Calculated properties

Crystal	Space group	Case	Theory	Remark	Result
4H-SiC	-	substitutional Mo on the C site (Mo_C), 4H crystal, +2 charged defects at 1E20 cm^-3, Mo relaxes away from the C h-site, interstitial-like with an adjacent vacancy, no scattering by free electrons or holes	r²SCAN + T-matrix and Boltzmann transport	this method missed its lab check on dopants that give free carriers	mean phonon-defect scattering rate from the mass change alone (2 THz) 0.78 ns⁻¹; mean phonon-defect scattering rate from the mass change alone (3 THz) 5.5 ns⁻¹; mean phonon-defect scattering rate from the mass change alone (4 THz) 31 ns⁻¹; mean phonon-defect scattering rate from the mass change alone (6 THz) 360 ns⁻¹; mean phonon-defect scattering rate from the mass change alone (8 THz) 93 ns⁻¹; mean phonon-defect scattering rate from the mass change alone (12 THz) 71 ns⁻¹
α-Ga2O3	R-3c, no. 167	substitutional P on the Ga site (P_Ga), charge state 0, 1×10²⁰ defects per cm³	HSE06 (partly with r²SCAN force constants) + T-matrix and Boltzmann transport	the same calculation in r2SCAN missed its lab check	mean phonon-defect scattering rate from the mass change alone (1.5 THz) 0.074 ns⁻¹; mean phonon-defect scattering rate from the mass change alone (2 THz) 0.24 ns⁻¹; mean phonon-defect scattering rate from the mass change alone (3 THz) 1.4 ns⁻¹; mean phonon-defect scattering rate from the mass change alone (4 THz) 7.1 ns⁻¹; mean phonon-defect scattering rate from the mass change alone (6 THz) 29 ns⁻¹; mean phonon-defect scattering rate from the mass change alone (8 THz) 38 ns⁻¹
alpha-Al2O3	-	substitutional N on the O site (N_O), charge state +5, off-site N (interstitial–vacancy-like), free-carrier scattering neglected, defect concentration 1×10²⁰ cm⁻³	r²SCAN + T-matrix and Boltzmann transport	this method missed its lab check on dopants that give free carriers	mean phonon-defect scattering rate from the mass change alone (2 THz) 0.00037 ns⁻¹; mean phonon-defect scattering rate from the mass change alone (3 THz) 0.0018 ns⁻¹; mean phonon-defect scattering rate from the mass change alone (4 THz) 0.0058 ns⁻¹; mean phonon-defect scattering rate from the mass change alone (6 THz) 0.030 ns⁻¹; mean phonon-defect scattering rate from the mass change alone (8 THz) 0.075 ns⁻¹; mean phonon-defect scattering rate from the mass change alone (12 THz) 2.1 ns⁻¹
wurtzite GaN	P63mc, no. 186	substitutional Cr on the Ga site (Cr_Ga), 1 × 10^20 defects per cm^3, each with charge +1 and 2 unpaired electrons, no phonon scattering by free carriers	HSE06 (partly with r²SCAN force constants) + T-matrix and Boltzmann transport	the same calculation in r2SCAN missed its lab check on dopants that give free carriers; leaves out scattering by the defect's spin or reorientation; the change in the bonds probably reaches beyond the atoms calculated; from a small supercell, whose images affect the defect strongly	mean phonon-defect scattering rate from the mass change alone (1 THz) 0.0028 ns⁻¹; mean phonon-defect scattering rate from the mass change alone (1.5 THz) 0.014 ns⁻¹; mean phonon-defect scattering rate from the mass change alone (2 THz) 0.046 ns⁻¹; mean phonon-defect scattering rate from the mass change alone (3 THz) 0.26 ns⁻¹; mean phonon-defect scattering rate from the mass change alone (4 THz) 1.2 ns⁻¹; mean phonon-defect scattering rate from the mass change alone (6 THz) 9.6 ns⁻¹
ZnInGaO4	R3m, no. 160	substitutional Se on the O site (Se_O), ordered structure, O site coordinated by 1 Ga and 3 Zn, neutral charge state, defect concentration 1×10²⁰ cm⁻³	r²SCAN + T-matrix and Boltzmann transport	this method missed its lab check; the real, disordered material conducts heat much less well	mean phonon-defect scattering rate from the mass change alone (0.5 THz) 0.0048 ns⁻¹; mean phonon-defect scattering rate from the mass change alone (1 THz) 0.083 ns⁻¹; mean phonon-defect scattering rate from the mass change alone (1.5 THz) 0.49 ns⁻¹; mean phonon-defect scattering rate from the mass change alone (2 THz) 2.2 ns⁻¹; mean phonon-defect scattering rate from the mass change alone (3 THz) 14 ns⁻¹; mean phonon-defect scattering rate from the mass change alone (4 THz) 25 ns⁻¹
Si-I	-	Nb substitutional (Nb_Si), charge state +1, off-center Nb, free-carrier scattering neglected, defect concentration 1×10²⁰ cm⁻³	PBEsol (partly with r²SCAN force constants) + T-matrix and Boltzmann transport	the same calculation in r2SCAN missed its lab check on dopants that give free carriers; from a small supercell, whose images affect the defect strongly	mean phonon-defect scattering rate from the mass change alone (1 THz) 0.20 ns⁻¹; mean phonon-defect scattering rate from the mass change alone (1.5 THz) 1.4 ns⁻¹; mean phonon-defect scattering rate from the mass change alone (2 THz) 7.4 ns⁻¹; mean phonon-defect scattering rate from the mass change alone (3 THz) 160 ns⁻¹; mean phonon-defect scattering rate from the mass change alone (4 THz) 54 ns⁻¹; mean phonon-defect scattering rate from the mass change alone (6 THz) 42 ns⁻¹
diamond (C)	-	S substitutional (S_C), charge state 0, 1×10²⁰ defects per cm³	HSE06 (partly with r²SCAN force constants) + T-matrix and Boltzmann transport	the same calculation in r2SCAN missed its lab check; from a small supercell, whose images affect the defect strongly; the force constants are rough	mean phonon-defect scattering rate from the mass change alone (4 THz) 0.12 ns⁻¹; mean phonon-defect scattering rate from the mass change alone (6 THz) 0.75 ns⁻¹; mean phonon-defect scattering rate from the mass change alone (8 THz) 3.1 ns⁻¹; mean phonon-defect scattering rate from the mass change alone (12 THz) 42 ns⁻¹; mean phonon-defect scattering rate from the mass change alone (16 THz) 130 ns⁻¹; mean phonon-defect scattering rate from the mass change alone (24 THz) 63 ns⁻¹
wurtzite AlN	-	substitutional Ce on the Al site (Ce_Al), [defect] = 1×10²⁰ cm⁻³, q = +1, ignoring scattering from mobile carriers	r²SCAN + T-matrix and Boltzmann transport	this method missed its lab check on dopants that give free carriers	mean phonon-defect scattering rate from the mass change alone (2 THz) 3.1 ns⁻¹; mean phonon-defect scattering rate from the mass change alone (3 THz) 33 ns⁻¹; mean phonon-defect scattering rate from the mass change alone (4 THz) 340 ns⁻¹; mean phonon-defect scattering rate from the mass change alone (6 THz) 120 ns⁻¹; mean phonon-defect scattering rate from the mass change alone (8 THz) 58 ns⁻¹; mean phonon-defect scattering rate from the mass change alone (12 THz) 72 ns⁻¹
zinc-blende InP	F-43m, no. 216	substitutional Sn on the In site (Sn_In), [defect] = 1×10²⁰ cm⁻³, q = +1, ignoring scattering from mobile carriers	PBEsol (partly with r²SCAN force constants) + T-matrix and Boltzmann transport	the same calculation in r2SCAN missed its lab check on dopants that give free carriers	mean phonon-defect scattering rate from the mass change alone (0.5 THz) 7.1e-05 ns⁻¹; mean phonon-defect scattering rate from the mass change alone (1 THz) 0.0018 ns⁻¹; mean phonon-defect scattering rate from the mass change alone (1.5 THz) 0.029 ns⁻¹; mean phonon-defect scattering rate from the mass change alone (2 THz) 0.14 ns⁻¹; mean phonon-defect scattering rate from the mass change alone (3 THz) 0.016 ns⁻¹